| Crystal | System | Method | Remark | Result |
|---|---|---|---|---|
| gaseous TiCl3(OSiH3)⁺ | doublet, cation of: trichloro(siloxo)titanium | ωB97X-D3(BJ) | the ion is at best metastable | largest Cl–Ti–O bond angle 115 ° |
| clean tungsten (110) surface | ordered monolayer of the phosphonic acid C2H7O3P (R-PO(OH)2 → RPO3H* + ½ H2, R = ethyl), coverage 4.72 molecules nm⁻², 1 per surface cell | rev-vdW-DF2 | not checked against measurements | ΔE_rxn per molecule (vs uncoated surface + gas, negative if favourable) -2.94 eV; reaction energy per unit area relative to the uncoated surface and gas-phase molecules (negative = favorable) -13.9 eV/nm²; WF of the uncoated surface 5.10 eV |
| 3-hexyne adsorbed on amorphous SiO2 with 2.1 OSiMe3 and 2.1 OH per nm² | molecular adsorption, coverage 0.69 nm⁻² | r²SCAN+rVV10 | distant slab atoms move, so it may depend on the cell's size; one small patch, and a learned potential made the glass; the surface is metastable, as it has a lower form; at best metastable, as a reacted form is lower in r2SCAN+rVV10 | nearest nonbonded approach of adsorbate H to surface O 2.43 Å |
| BH2OC(CH3)(CHC(CH3)(O))* → acac* + BH2* on Ni(111) | acac: acetylacetonate | r²SCAN+rVV10//rev-vdW-DF2 | not checked against measurements | reaction energy E_rxn, non-interacting separate adsorbates 0.29 eV |
| isolated Ni⁰–Y⁰ atom pair | energetically lowest electronic state obtained | scalar-relativistic r²SCAN | - | highest occupied one-electron energy level at an internuclear separation of 1.2 Å -3.00 eV; highest occupied one-electron energy level at an internuclear separation of 1.3 Å -2.99 eV; highest occupied one-electron energy level at an internuclear separation of 1.4 Å -2.92 eV; highest occupied one-electron energy level at an internuclear separation of 1.5 Å -3.22 eV; highest occupied one-electron energy level at an internuclear separation of 1.6 Å -3.25 eV; highest occupied one-electron energy level at an internuclear separation of 1.8 Å -3.31 eV |
| β-Si3N4(0001) with NH2 and NH coverages of 6.0 and 6.0 nm⁻² | band of the Si-N stretch of NH2 bonded to Si (mixed with the motion of the slab's own bonds; bend of NH bonded to two Si; one mode per cell) at the reacting site after the step N-HfCl3* + NH3 → N-HfCl2(NH2)* + HCl (earlier: HfCl4 binds at N-H and loses Cl as HCl), computational cell 1.5 nm² in area | r²SCAN+rVV10 | such values missed their lab check in r2SCAN+rVV10; the product may have lower forms | harmonic frequency 805 1/cm |
| polar Pca2₁ phase of ZrO2 with 3.12 cat.% La and 3.12 cat.% Ta | fully relaxed (zero stress), one Zr30LaTaO64 SQS realization, single ferroelectric domain, Voigt axes 1 ∥ long lattice vector and 3 ∥ P counted from fluorite | GGA-PBEsol | not checked against measurements | stiffness matrix element C44 80 GPa; stiffness matrix element C55 80 GPa; stiffness matrix element C66 116 GPa |
| Si dangling bond (backed by two Ge and one O) with added O near the interface of HfO2/SiO2 on Si0.75Ge0.25(001) strained to Si | lower Si0.75Ge0.25 (001) face against SiO2, interface 4, 0.4 Å into Si0.75Ge0.25 | HSE06 hybrid DFT | one site in one model | total spin moment in charge state 0 1 μ_B; shortest interatomic distance from the O atom to a bonded neighbour, Si, charge state 0 1.531 Å; IAO partial charge on O (charge state 0) -0.92 e; largest local magnetic moment by Hirshfeld analysis, on Ge, charge state 0 0.11 μ_B |